r²SCAN with semicore states run on amorphous indium gallium zinc oxide with an atomic ratio of In:Ga:Zn = 3:2:1, O atom (bonded to 1 In and 2 Ga at 1.83 to 2.13 Å), defect-free, melt-quenched sample 6 (remark: such values missed their lab check; a learned potential made the glass) finished: C_Q(¹⁷O) = 5.72 MHz
DFT-r2SCAN run on amorphous indium gallium oxide with an atomic In:Ga ratio of 1:5, O atom (bonded to 3 Ga; 3.88 Å from the defect) at an O vacancy holding one H (charge +1; as H on metal; the missing O was bonded to 4 Ga; nearest metals Ga at 1.9 Å, Ga at 2.2 Å, Ga at 2.3 Å, Ga at 2.5 Å and Ga at 3.3 Å) (remark: such values missed their lab check; a learned potential made the glass) finished: C_Q(¹⁷O) = 5.54 MHz, quadrupolar asymmetry = 0.21
LAK on r²SCAN geometries run on amorphous indium gallium zinc oxide with an atomic ratio of In:Ga:Zn = 1:4:1, O atom (bonded to 1 In and 3 Ga at 1.87 to 2.60 Å), defect-free, melt-quenched sample 4 (remark: such values missed their lab check; a learned potential made the glass) finished: C_Q(¹⁷O) = 2.80 MHz
DFT-r2SCAN run on amorphous gallium zinc oxide with an atomic Ga:Zn ratio of 5:1, O atom (bonded to 1 Ga and 2 Zn; 3.07 Å from the defect) at interstitial H (charge +1; as a hydroxyl; nearest metals Ga at 2.3 Å, Zn at 2.3 Å, Ga at 2.6 Å, Ga at 2.7 Å and Ga at 2.8 Å) (remark: such values missed their lab check; a learned potential made the glass; includes a lasting rearrangement of the glass) finished: C_Q(¹⁷O) = 5.55 MHz, quadrupolar asymmetry = 0.53
LAK on r²SCAN geometries run on amorphous indium gallium oxide with an atomic In:Ga ratio of 1:2, O atom (bonded to 3 In and 1 Ga; 3.11 Å from the defect) at interstitial H (charge +1; as a hydroxyl; nearest metals Ga at 2.5 Å, In at 2.6 Å, Ga at 2.6 Å, In at 2.7 Å and In at 2.9 Å) (remark: such values missed their lab check; a learned potential made the glass) finished: C_Q(¹⁷O) = 1.34 MHz